Simulation summary

Task: estimate the HSE06 ΔSCF on r2SCAN geometries result for the fluorine–vacancy complex (F_O–V_O) in ZnO (charge +1, atom: F with 4 Zn at 2.14 to 2.32 Å, part of the defect) (remark: such values missed their lab check, which had only other elements).
Answer: F 1s BE shift referenced to the fluorine-on-oxygen defect with charge +1 -0.21 eV

Task: estimate the rev-vdW-DF2 result for CCCHCC adsorbed on the ScSi (010) face terminated by scandium and silicon (c axis shortest, b axis longest).
Answer: q_Bader(ads) -2.73 e, ΔWF on adsorption, 1.16 nm² per adsorbate 0.80 eV and highest harmonic vibrational frequency of the adsorbate 2956 cm⁻¹

Q: What does r2SCAN give for an O atom (bonded to 2 In, 1 Ga and 1 Zn; 3.74 Å from the defect) at an O vacancy (charge +2; the missing O was bonded to 1 In, 1 Ga and 2 Zn; nearest metals Ga at 2.0 Å, Zn at 2.1 Å, Zn at 2.2 Å, In at 2.4 Å and Ga at 3.5 Å) in amorphous InGaZnO4 (remark: such values missed their lab check; a learned potential made the glass)?
A: The ¹⁷O quadrupole coupling constant (C_Q) is 2.35 MHz and the quadrupolar asymmetry parameter ηQ is 0.69.

Task: estimate the r2SCAN + T-matrix and Boltzmann transport result for calcium incorporated on the carbon sublattice (Ca_C) in 4H-SiC (4H polytype, hexagonal (h) C site, charge -1, 1 unpaired electron, Ca relaxed off the site, no free-carrier scattering, 1e20 defects/cm³) (remark: this method missed its lab check on dopants that give free carriers; the defect's scattering is probably a little low; leaves out scattering by the defect's spin or reorientation; rough, as an atom is too loosely held to be harmonic; its structure depends on the supercell's size).
Answer: average rate of phonon scattering by defects at 2 THz 200 ns⁻¹, average rate of phonon scattering by defects at 3 THz 4.0 ns⁻¹, average rate of phonon scattering by defects at 4 THz 22 ns⁻¹, average rate of phonon scattering by defects at 6 THz 190 ns⁻¹, average rate of phonon scattering by defects at 8 THz 200 ns⁻¹ and average rate of phonon scattering by defects at 12 THz 160 ns⁻¹

Q: What does HSE06 on r2SCAN+rVV10 geometries give for Ga-doped monoclinic Hf0.5Zr0.5O2 (P21/c) with Ga on 18.8% of cation sites and charge-compensating vacancies on 4.69% of O sites (zero stress, one Hf13Zr13Ga6O61 special quasirandom structure (SQS)) (remark: not checked against measurements)?
A: The calculated band gap (counting any defect levels) is 5.35 eV.

Task: estimate the HSE06 on r2SCAN+rVV10 geometries result for hafnium-doped, cation-deficient Al0.67Sc0.33N, hexagonal BN-like polymorph with planarity enforced, 12.5% dopant and 4.17% compensating vacancies on cation sites (zero stress, one Al24Sc16Hf6N48 special quasirandom structure (SQS)) (remark: not checked against measurements).
Answer: energy above the wurtzite phase 37.8 meV per formula unit

Task: estimate the PBEsol + Boltzmann transport result for CsCl-type RuSi(110) under a thin melt-quenched TiN layer (layer of 44 atoms per nm², mean of 2 samples, 96 Å² surface cell) (remark: the same calculation in r2SCAN missed its lab check on pure metals; a learned potential made the layer; so thin a layer can crystallize, which makes the result depend on the cell; a wider cell would probably scatter more).
Answer: diffusivity of surface scattering, 1 - p (0 if perfectly specular) 0.556, direction-averaged (ρ − ρ_bulk)·d per surface of a thick film 17.26 μΩ cm nm, resistivity size-effect coefficient per surface, Δρ × t, thick-film limit, transport along [001] 14.17 μΩ cm nm and resistivity size-effect coefficient per surface, Δρ × t, thick-film limit, transport along [1-10] 20.36 μΩ cm nm

Task: estimate the r2SCAN result for a Zn atom (with a share of the trapped electrons; neighbours O at 1.95, 2.05 and 2.16 Å; nearest metal Ga at 2.39 Å; 3.61 Å from the defect) at an O vacancy holding one H (charge -1; as H on metal; the missing O was bonded to 1 Ga and 2 Zn; nearest metals Zn at 1.6 Å, Zn at 1.9 Å, Ga at 2.0 Å, Zn at 2.9 Å and Ga at 3.3 Å) in a-InGaZnO (In:Ga:Zn = 1:1:2) (remark: not checked against measurements; a learned potential made the glass; it may ionize in a larger cell; metals trap two of the electrons, and in HSE06 such forms are almost never as stable as charge +1; without the cell's charged background, about 0.2 eV higher per unit of positive charge; with the core hole its sign may differ).
Answer: initial-state ΔBE(Zn 1s) vs. the Zn mean in the defect-free film 0.69 eV and Zn 1s binding energy shift in the initial-state approximation, relative to the same atom without the defect 0.46 eV

Q: What does transition-state theory on r2SCAN+rVV10 give for the reaction O-H* + MoO2Cl2 → O-MoO2Cl* + HCl at a full inhibitor layer of aniline (bound by aniline + OH* → C6H6N* + H2O; 4.5 per nm²), less one molecule per cell, on amorphous Al2O3 surface with an OH density of 7.2 nm⁻² (1.11 nm² supercell, gas pressure 10 Pa) (remark: not checked against measurements; a structure isn't fully relaxed; from a constrained structure, not a true saddle; one patch of a glass that a learned potential made; the slab has a lower form; with estimated vibrations)?
A: The log10 of the net rate per site in s⁻¹ at 250 °C, for this reaction in the absence of competing ones is -0.8, the log10 of the net rate per site in s⁻¹ at 400 °C, for this reaction in the absence of competing ones is -0.9 and the log10 of the net rate per site in s⁻¹ at 550 °C, for this reaction in the absence of competing ones is -0.9.

Q: What does RPBE on r2SCAN geometries give for a cobalt substitutional (Co_Ta) in Ta (space group No. 229)?
A: The atomic magnetic moment of cobalt is 0.0 Bohr magnetons.

Task: estimate the RPBE//PBE0-D3(BJ) result for the gas-phase reaction SiH3I → SiHI + H2 (remark: the same calculation in ωB97M-V missed its lab check on main-group barriers).
Answer: enthalpy of activation at 298 K for a single step 216.4 kJ/mol

Q: What does ωB97M-V//ωB97X-D3(BJ) give for the gas-phase ligand exchange Rh(C2H4)2Cp + AlCl3 → Rh(C2H4)2Cl + AlCpCl2 (remark: not checked against measurements)?
A: The reaction enthalpy ΔHr (298 K) is 142.1 kJ/mol, the ΔG of reaction at 100 °C and 1 bar is 133.2 kJ/mol, the ΔG of reaction at 200 °C and 1 bar is 130.9 kJ/mol, the ΔG of reaction at 300 °C and 1 bar is 128.6 kJ/mol and the ΔG of reaction at 400 °C and 1 bar is 126.3 kJ/mol.

Q: What does a collision-limit estimate on ωB97M(2)//PBE0-D3(BJ) give for the gas-phase reaction BMe2(StBu) → BMe2 + StBu (remark: not checked against measurements)?
A: The log₁₀ of the upper-bound high-pressure-limit rate coefficient in s⁻¹ at 200 °C is -29.1, the log₁₀ of the upper-bound high-pressure-limit rate coefficient in s⁻¹ at 300 °C is -20.6 and the log₁₀ of the upper-bound high-pressure-limit rate coefficient in s⁻¹ at 400 °C is -14.6.

Task: estimate the rev-vdW-DF2//r2SCAN+rVV10 result for the reaction [CHO2]* + HfCl4 → Cl* + [CHO2]HfCl3* at a full inhibitor layer of HCOOH (bound by HCOOH → CHO2* + ½ H2; 7.4 per nm²) on bare W(110) (1.48 nm² cell) (remark: not checked against measurements; from a constrained structure, not a true saddle).
Answer: ETS relative to the separated reactants 0.76 eV and reaction barrier from the adsorbed state 2.19 eV

Task: estimate the HSE06 on r2SCAN+rVV10 geometries result for tetragonal (P42/nmc) ZrO2 co-doped with 3.12 at.% Y and 3.12 at.% Ta (cation basis) (zero stress, one Zr30YTaO64 special quasirandom structure (SQS)) (remark: the same calculation in r2SCAN+rVV10 missed its lab check).
Answer: energy relative to the polar orthorhombic Pca2_1 phase 29.1 meV per formula unit

Task: estimate the r2SCAN with HSE06 band edges result for phosphorus incorporated on the oxygen sublattice (P_O) in cubic SrTiO3 (space group No. 221) (remark: this method missed its lab check on levels).
Answer: zero-phonon line energy E_ZPL for capture of a hole by the defect with charge -1 2.31 eV, relaxation energy E_rel (hole capture, initial charge -1) 0.78 eV, mean energy of the phonons coupled to hole capture by a centre of charge -1 62 meV, lower limit of the Huang-Rhys parameter for hole capture at q = -1 12.5, ΔEb (classical, nonradiative hole capture, q = -1) 0.76 eV and 300 K emission peak width (FWHM) for capture of a VBM hole by the -1 charge state 0.57 eV

Q: What does HSE06 give for polar Pca2₁ Hf0.5Zr0.5O2 with cation-site fractions of 6.25% Al and 3.12% W (zero stress, one Zr15Hf14Al2WO64 special quasirandom structure (SQS))?
A: The orientationally averaged static dielectric constant, clamped cell is 25.7, the εaa(0) at fixed strain, a being the long axis is 19.6, the static relative permittivity εr along the b axis at constant strain is 28.2 and the static dielectric constant along the polar c axis at fixed strain is 29.2.

Task: estimate the RPBE result for O at the (11-23)[1-100] symmetric tilt grain boundary of hcp Ru (solute coverage of one atom per 0.83 nm²) (remark: the same calculation in r2SCAN missed its lab check).
Answer: E_seg at the most stable segregation site, relative to an interstitial site in bulk Ru (negative if bound) -1.60 eV

Task: estimate the r2SCAN on HSE06 geometries result for fluorine incorporated on the oxygen sublattice (F_O) in zircon-type HfSiO4 (charge 0, spin 1/2, about Cs symmetry, nucleus: Hf with 8 O at 2.11 to 2.26 Å, 4.82 Å from the atom with the most spin) (remark: this charge is never the stable one).
Answer: atomic spin population (Voronoi partitioning) 0.013 electrons

Q: What does LDA give for wurtzite AlN with Gd on 33.3% of the cation sites ((0001) film at +1% biaxial strain, one quasi-random Al32Gd16N48 cell) (remark: not checked against measurements)?
A: The stiffened longitudinal acoustic velocity along c is 6.79 km s⁻¹.

Q: What does r2SCAN+rVV10 give for one Bi atom on free-standing single-layer 1H-MoS2 with a lone substitutional Re on one Mo position (remark: this method missed its lab check)?
A: The Eb at the lowest-energy site, relative to the free atom (positive = bound) is 0.34 eV, the penetration transition-state energy vs. free atom is 6.40 eV, the energy at the most stable site relative to bulk Bi is 2.21 eV, the transition-state energy for passing through the sheet, relative to bulk Bi is 8.94 eV, the energy relative to an adatom on the pristine sheet at its deepest site is -0.01 eV and the energy of the penetration transition state referenced to the adatom on the pristine sheet is 6.72 eV.

Q: What does B2GP-PLYP-D3(BJ)//ωB97X-D3(BJ) give for Cl atom loss from gaseous AlCl2(OCH2CF3) to form AlCl(OCH2CF3) (remark: not checked against measurements)?
A: The bond dissociation energy at 0 K is 5.02 eV.

Q: What does CCSD(T)//ωB97X-D3(BJ) give for the gas-phase dissociation BCl2(NH2) → BCl2 + NH2 (remark: not checked against measurements)?
A: The bond dissociation energy at 0 K is 5.75 eV.

Q: What does HSE06 on r2SCAN geometries give for an extra Sn atom in amorphous Si3N4 (charge +2, Fermi level at mid-gap, mean over cells' lowest sites) (remark: not checked against measurements; a learned potential made the glass; the guest binds to a flaw of the glass in some cells)?
A: The solution energy (atomic Sn reference) is -0.82 eV.

Q: What does r2SCAN+rVV10 give for layered hexagonal (held flat) Al0.75Sc0.25N with Ga on 50% of the cation sites (stress-free, one quasi-random Ga24Sc12Al12N48 cell)?
A: The effective CN of Ga is 4.1, the average bond length of Ga is 1.992 Å, the effective CN of Al is 4.3, the average bond length of Al is 1.963 Å, the effective CN of Sc is 4.7 and the average bond length of Sc is 2.116 Å.

Task: estimate the PBEsol ΔSCF on r2SCAN+rVV10 geometries result for a C atom (bonded to H, 2 C and Ru, and to Ti of the surface; C-C 1.49 Å, C-Ru 2.23 Å, C-surface Ti 2.39 Å) of intact adsorbed RuCp2 on bare TiSi2 (001) substrate (C54 phase) (θ = 0.64 nm⁻²) (remark: its lab check passed, but had no case like this; the thin slab distorts; the surface is metastable, as it has a lower form; partly dissociated, with a bond stretched by over 18%).
Answer: C 1s core-electron binding energy (CEBE) from EF on a scale anchored to one measured line 284.57 eV

Q: What does r2SCAN + Boltzmann transport give for Al-terminated CsCl-type NiAl(111) with one adsorbed Cl atom per cell (128 Å² surface cell) (remark: this method missed its lab check on pure metals)?
A: The diffusivity of surface scattering, 1 - p (0 if perfectly specular) is 0.732, the Δρ·d per surface, thick-film limit is 11.55 μΩ cm nm, the diffuse scattering cross section per defect is -5.6 Å² and the Δ(ρt)/nd with nd in nm⁻² (clean surface as reference) is -0.88 μΩ cm nm.

Q: What does r2SCAN give for an In atom (bonded to 5 O; to 6 O without the defect; 2.82 Å from the defect) at an O vacancy (charge 0; the missing O was bonded to 2 In and 2 Zn; nearest metals Zn at 1.6 Å, Zn at 1.8 Å, In at 1.9 Å, In at 2.8 Å and Zn at 2.9 Å) in amorphous ternary oxide containing indium and zinc in a mole ratio of 1 to 3 (remark: such values missed their lab check, which had only other elements; a learned potential made the glass)?
A: The ¹¹⁵In nuclear quadrupole coupling constant (C_Q) is -222 MHz and the quadrupolar asymmetry parameter ηQ is 0.62.

Q: What does DD-RSH-CAM give for P on Al's site in wurtzite AlN (space group P63mc) (remark: a further charge may be stable)?
A: The q_max (stable charge states) is 2 e.

Task: estimate the PBE0-D3(BJ) result for the gas-phase reaction Ge(iBu)4 → GeH(iBu)3 + Me2C=CH2 (remark: not checked against measurements).
Answer: ΔH‡ (298 K), one step 340.6 kJ/mol and activation entropy ΔS‡ at T = 298 K and p = 1 bar for a single step 8 J/(mol K)

Q: What does HSE06 give for an O vacancy near the interface of orthorhombic Hf0.5Zr0.5O2(100) on amorphous SiO2 (3.0 Å into the orthorhombic Hf0.5Zr0.5O2 from interface 2, at a site bonded to 2 Hf + 1 Zr) (remark: one site in one model; not converged with the cell's size; this method missed its lab check)?
A: The vertical level above valence band of orthorhombic Hf0.5Zr0.5O2 (charge +1 to 0) is 5.49 eV, the Franck-Condon shift in the final state of the +1 → 0 charge transition is 0.90 eV, the vertical level above valence band of orthorhombic Hf0.5Zr0.5O2 (charge 0 to +1) is 3.43 eV, the Franck-Condon shift in the final state of the 0 → +1 charge transition is 1.15 eV and the ΔQ = (Σ mi ΔR_i²)^½ between charge states +1 and 0 is 4.0 amu^½ Å.

Task: estimate the HSE06 on r2SCAN geometries result for a Ga atom (bonded to 5 O; 3.78 Å from the defect) at an O vacancy (charge 0; the missing O was bonded to 3 In and 1 Zn; nearest metals In at 1.5 Å, Zn at 1.8 Å, In at 2.3 Å, In at 2.9 Å and Zn at 3.3 Å) in amorphous In-Ga-Zn oxide (In:Ga:Zn = 5:1:6) (remark: such values missed their lab check; a learned potential made the glass).
Answer: ⁷¹Ga NMR quadrupolar coupling parameter C_Q -5.3 MHz